We ran GGA-PBEsol on Nb2WMo [P4/mmm] and found that its volume is 16 Å³ per atom.

We ran MACE-MPA-0 (machine-learned potential) on V3NbHf2N6 [P3m1] and found that its energy of formation is -1.3 eV per atom.